Relaxed structures from a DFT study of Re on Mo's site in MoS2 (P63/mmc)

They can include metastable forms and reference structures, such as a clean host or a free molecule. Learned potentials proposed many of the starting structures, and made any amorphous part.

A periodic cell (Mo39ReS80, net moment 1 μB), relaxed in HSE06:
120
Lattice="12.676 0 0 1.5845 -2.7444 -12.324 1.5845 13.7222 0" pbc="T T T"
S 3.12 -1.857 -10.804
S 9.512 -1.825 -10.789
S 12.663 -1.834 -10.781
S 7.952 0.937 -10.783
S 11.104 0.919 -10.78
S 14.267 0.911 -10.779
S 3.18 3.643 -10.778
S 6.348 3.677 -10.789
S 9.515 3.678 -10.779
S 12.681 3.661 -10.778
S 4.752 6.403 -10.778
S 7.921 6.42 -10.78
S 11.086 6.416 -10.779
S 14.258 6.396 -10.779
S 3.153 9.137 -10.78
S 12.665 9.149 -10.779
S 6.33 9.156 -10.78
S 9.491 9.172 -10.779
S 6.308 -1.78 -10.746
S 4.784 0.87 -10.744
Re 4.635 -0.981 -9.243
Mo 1.571 -0.929 -9.243
Mo 7.97 -0.876 -9.243
Mo 11.09 -0.916 -9.243
Mo 3.179 1.814 -9.243
Mo 9.528 1.847 -9.243
Mo 12.685 1.83 -9.243
Mo 6.396 1.866 -9.243
Mo 4.761 4.571 -9.243
Mo 7.924 4.592 -9.243
Mo 11.096 4.586 -9.243
Mo 14.268 4.566 -9.243
Mo 3.162 7.313 -9.243
Mo 6.333 7.327 -9.243
Mo 9.501 7.338 -9.243
Mo 12.672 7.319 -9.243
Mo 4.729 10.059 -9.243
Mo 7.906 10.082 -9.243
Mo 11.083 10.075 -9.243
Mo 14.249 10.059 -9.243
S 1.591 0.912 -7.707
S 4.784 0.87 -7.742
S 7.952 0.937 -7.703
S 11.104 0.92 -7.706
S 3.18 3.643 -7.708
S 6.348 3.677 -7.697
S 9.515 3.678 -7.707
S 12.68 3.662 -7.708
S 4.751 6.404 -7.708
S 7.921 6.42 -7.706
S 11.086 6.416 -7.707
S 14.257 6.396 -7.707
S 3.152 9.137 -7.706
S 12.665 9.149 -7.708
S 6.329 9.156 -7.706
S 9.491 9.172 -7.707
S 4.704 11.866 -7.682
S 7.892 11.943 -7.74
S 11.096 11.898 -7.697
S 14.247 11.888 -7.705
S 1.583 -0.916 -4.617
S 4.752 -0.915 -4.617
S 7.921 -0.915 -4.618
S 11.091 -0.915 -4.618
S 3.169 1.829 -4.619
S 6.337 1.829 -4.618
S 9.507 1.83 -4.618
S 12.676 1.829 -4.618
S 1.585 4.573 -4.617
S 4.754 4.574 -4.617
S 7.923 4.574 -4.617
S 11.092 4.574 -4.618
S 3.169 7.318 -4.616
S 6.338 7.318 -4.617
S 9.507 7.319 -4.617
S 12.676 7.318 -4.617
S 4.753 10.062 -4.616
S 7.922 10.064 -4.618
S 11.091 10.062 -4.618
S 14.26 10.062 -4.617
Mo 1.584 0.915 -3.082
Mo 4.753 0.914 -3.081
Mo 7.922 0.915 -3.082
Mo 11.091 0.915 -3.082
Mo 3.169 3.658 -3.081
Mo 6.338 3.659 -3.081
Mo 9.507 3.66 -3.081
Mo 12.676 3.659 -3.081
Mo 1.585 6.403 -3.08
Mo 4.753 6.403 -3.08
Mo 7.923 6.404 -3.081
Mo 11.092 6.404 -3.081
Mo 3.168 9.148 -3.08
Mo 6.338 9.148 -3.081
Mo 9.506 9.149 -3.081
Mo 12.675 9.148 -3.081
Mo 4.753 11.892 -3.081
Mo 7.921 11.893 -3.081
Mo 11.09 11.892 -3.082
Mo 14.259 11.892 -3.081
S 3.168 1.829 -1.545
S 6.337 1.83 -1.545
S 9.507 1.83 -1.546
S 12.675 1.83 -1.545
S 1.585 4.573 -1.544
S 4.753 4.573 -1.544
S 7.923 4.575 -1.545
S 11.092 4.574 -1.545
S 3.169 7.318 -1.544
S 6.338 7.319 -1.545
S 9.507 7.319 -1.545
S 12.676 7.318 -1.544
S 1.583 10.063 -1.545
S 4.753 10.063 -1.544
S 7.922 10.064 -1.545
S 11.091 10.063 -1.545
S 3.168 12.807 -1.545
S 6.337 12.808 -1.544
S 9.506 12.808 -1.545
S 12.675 12.807 -1.545

A periodic cell (Mo39ReS80, charge +1), relaxed in HSE06:
120
Lattice="12.676 0 0 1.5845 -2.7444 -12.324 1.5845 13.7222 0" pbc="T T T"
S 3.152 -1.817 -10.772
S 6.334 -1.822 -10.779
S 9.508 -1.822 -10.779
S 12.69 -1.817 -10.771
S 4.755 0.92 -10.783
S 7.921 0.922 -10.781
S 11.087 0.921 -10.783
S 14.259 0.899 -10.772
S 3.167 3.656 -10.78
S 6.338 3.663 -10.781
S 9.505 3.665 -10.78
S 12.675 3.657 -10.78
S 4.752 6.403 -10.78
S 7.92 6.41 -10.779
S 11.092 6.407 -10.779
S 14.259 6.403 -10.78
S 3.168 9.146 -10.782
S 6.333 9.156 -10.779
S 9.506 9.155 -10.779
S 12.678 9.155 -10.779
Re 1.583 -0.911 -9.243
Mo 4.747 -0.907 -9.243
Mo 7.921 -0.906 -9.243
Mo 11.095 -0.907 -9.243
Mo 3.167 1.825 -9.243
Mo 6.337 1.834 -9.243
Mo 9.505 1.835 -9.243
Mo 12.675 1.826 -9.243
Mo 4.751 4.572 -9.243
Mo 7.921 4.58 -9.243
Mo 11.091 4.574 -9.243
Mo 14.259 4.572 -9.243
Mo 3.167 7.319 -9.243
Mo 6.333 7.324 -9.243
Mo 9.506 7.324 -9.243
Mo 12.678 7.323 -9.243
Mo 4.746 10.07 -9.243
Mo 7.919 10.071 -9.243
Mo 11.093 10.071 -9.243
Mo 14.265 10.07 -9.243
S 1.583 0.9 -7.714
S 4.755 0.921 -7.703
S 7.921 0.922 -7.705
S 11.087 0.921 -7.703
S 3.167 3.657 -7.706
S 6.338 3.664 -7.705
S 9.505 3.665 -7.705
S 12.675 3.657 -7.706
S 4.752 6.404 -7.706
S 7.92 6.411 -7.706
S 11.092 6.407 -7.707
S 14.259 6.403 -7.706
S 3.168 9.147 -7.703
S 6.333 9.156 -7.706
S 9.506 9.155 -7.707
S 12.678 9.155 -7.707
S 4.737 11.906 -7.714
S 7.919 11.901 -7.707
S 11.093 11.9 -7.707
S 14.274 11.906 -7.714
S 1.585 -0.916 -4.616
S 4.754 -0.916 -4.617
S 7.923 -0.916 -4.617
S 11.092 -0.916 -4.617
S 3.169 1.829 -4.617
S 6.338 1.829 -4.617
S 9.507 1.829 -4.617
S 12.677 1.829 -4.618
S 1.585 4.574 -4.618
S 4.754 4.574 -4.617
S 7.923 4.574 -4.617
S 11.091 4.574 -4.618
S 3.169 7.318 -4.617
S 6.338 7.318 -4.617
S 9.507 7.318 -4.618
S 12.676 7.319 -4.618
S 4.754 10.063 -4.617
S 7.923 10.062 -4.617
S 11.092 10.062 -4.617
S 14.261 10.063 -4.617
Mo 1.585 0.915 -3.081
Mo 4.754 0.914 -3.081
Mo 7.923 0.914 -3.081
Mo 11.092 0.915 -3.082
Mo 3.169 3.659 -3.081
Mo 6.338 3.659 -3.081
Mo 9.507 3.659 -3.081
Mo 12.676 3.66 -3.082
Mo 1.585 6.404 -3.082
Mo 4.754 6.404 -3.081
Mo 7.923 6.404 -3.081
Mo 11.092 6.404 -3.082
Mo 3.169 9.148 -3.081
Mo 6.338 9.148 -3.081
Mo 9.507 9.148 -3.081
Mo 12.676 9.148 -3.081
Mo 4.754 11.892 -3.08
Mo 7.923 11.892 -3.081
Mo 11.091 11.892 -3.081
Mo 14.261 11.892 -3.08
S 3.169 1.83 -1.545
S 6.338 1.829 -1.545
S 9.507 1.829 -1.546
S 12.676 1.83 -1.547
S 1.584 4.574 -1.546
S 4.754 4.574 -1.546
S 7.923 4.574 -1.546
S 11.092 4.574 -1.546
S 3.169 7.319 -1.546
S 6.338 7.318 -1.545
S 9.507 7.319 -1.545
S 12.676 7.319 -1.546
S 1.585 10.063 -1.545
S 4.754 10.062 -1.545
S 7.923 10.063 -1.545
S 11.091 10.063 -1.545
S 3.169 12.808 -1.545
S 6.339 12.807 -1.545
S 9.507 12.807 -1.545
S 12.676 12.808 -1.545

A periodic cell (Mo39ReS80, charge +1), relaxed in HSE06:
120
Lattice="12.676 0 0 1.5845 -2.7444 -12.324 1.5845 13.7222 0" pbc="T T T"
S 3.184 -1.816 -10.772
S 6.322 -1.816 -10.772
S 9.504 -1.821 -10.779
S 12.678 -1.822 -10.779
S 4.752 0.9 -10.772
S 7.925 0.921 -10.783
S 11.091 0.922 -10.781
S 14.257 0.922 -10.783
S 3.169 3.658 -10.78
S 6.336 3.657 -10.78
S 9.507 3.664 -10.781
S 12.674 3.666 -10.78
S 4.753 6.403 -10.78
S 7.921 6.404 -10.78
S 11.089 6.411 -10.779
S 14.261 6.408 -10.779
S 6.337 9.147 -10.783
S 3.172 9.155 -10.779
S 9.503 9.156 -10.779
S 12.676 9.155 -10.779
Mo 1.589 -0.906 -9.243
Re 4.753 -0.911 -9.243
Mo 7.916 -0.906 -9.243
Mo 11.091 -0.905 -9.243
Mo 3.168 1.827 -9.243
Mo 6.337 1.826 -9.243
Mo 9.507 1.835 -9.243
Mo 12.675 1.836 -9.243
Mo 4.753 4.572 -9.243
Mo 7.921 4.573 -9.243
Mo 11.09 4.58 -9.243
Mo 14.261 4.575 -9.243
Mo 3.172 7.324 -9.243
Mo 6.337 7.319 -9.243
Mo 9.503 7.325 -9.243
Mo 12.675 7.325 -9.243
Mo 4.759 10.071 -9.243
Mo 7.916 10.071 -9.243
Mo 11.088 10.071 -9.243
Mo 14.262 10.071 -9.243
S 1.58 0.922 -7.703
S 4.752 0.9 -7.714
S 7.925 0.921 -7.703
S 11.091 0.922 -7.705
S 3.169 3.658 -7.706
S 6.336 3.657 -7.706
S 9.507 3.664 -7.705
S 12.674 3.666 -7.706
S 4.753 6.404 -7.706
S 7.921 6.404 -7.706
S 11.089 6.412 -7.707
S 14.261 6.408 -7.707
S 6.337 9.147 -7.704
S 3.172 9.156 -7.707
S 9.503 9.157 -7.707
S 12.676 9.156 -7.707
S 4.768 11.906 -7.714
S 7.906 11.906 -7.714
S 11.088 11.901 -7.707
S 14.263 11.901 -7.707
S 1.585 -0.919 -4.617
S 4.754 -0.918 -4.616
S 7.923 -0.919 -4.617
S 11.092 -0.918 -4.617
S 3.17 1.827 -4.618
S 6.338 1.827 -4.617
S 9.507 1.826 -4.617
S 12.676 1.827 -4.617
S 1.584 4.571 -4.618
S 4.754 4.571 -4.618
S 7.923 4.571 -4.617
S 11.092 4.571 -4.617
S 3.169 7.316 -4.618
S 6.339 7.316 -4.617
S 9.507 7.316 -4.617
S 12.676 7.315 -4.618
S 4.754 10.06 -4.617
S 7.923 10.06 -4.617
S 11.092 10.06 -4.617
S 14.261 10.06 -4.617
Mo 1.585 0.912 -3.082
Mo 4.754 0.912 -3.081
Mo 7.923 0.912 -3.081
Mo 11.092 0.912 -3.081
Mo 3.169 3.657 -3.082
Mo 6.338 3.657 -3.081
Mo 9.507 3.656 -3.081
Mo 12.676 3.657 -3.081
Mo 1.585 6.401 -3.082
Mo 4.754 6.401 -3.082
Mo 7.923 6.401 -3.082
Mo 11.092 6.401 -3.082
Mo 3.169 9.146 -3.081
Mo 6.338 9.146 -3.081
Mo 9.507 9.145 -3.081
Mo 12.676 9.145 -3.082
Mo 4.754 11.89 -3.08
Mo 7.923 11.89 -3.08
Mo 11.092 11.889 -3.081
Mo 14.26 11.89 -3.081
S 3.169 1.827 -1.547
S 6.338 1.827 -1.545
S 9.507 1.827 -1.545
S 12.676 1.827 -1.546
S 1.585 4.572 -1.546
S 4.753 4.572 -1.546
S 7.923 4.572 -1.546
S 11.092 4.572 -1.546
S 3.169 7.316 -1.546
S 6.338 7.316 -1.546
S 9.507 7.316 -1.545
S 12.676 7.316 -1.546
S 1.584 10.06 -1.545
S 4.754 10.06 -1.545
S 7.923 10.06 -1.545
S 11.092 10.06 -1.545
S 3.169 12.805 -1.545
S 6.338 12.805 -1.545
S 9.508 12.805 -1.545
S 12.676 12.805 -1.545
